IrSi growth on Si-terminated IrSi(011) (unit cell with b < a < c) by thermal ALD with sequential pulses of (η5-C5H5)Ir(C2H4)2 and SiH3CH3, doses: 10 Pa for 2 s then 100 Pa for 10 s, with 5 s purges by a mean-field microkinetic model on r²SCAN+rVV10//rev-vdW-DF2 (worse than guessing on published processes) (remark: this model missed its lab check; growth from the precursor alone may be false; the model has no sink for the precursor's carbon, so any that stays limits growth; no growth of IrSi; that may be false, as this functional puts deposition too far uphill) -> net Ir GPC at 100 °C 0.00 atoms/nm², net Si GPC at 100 °C 0.00 atoms/nm²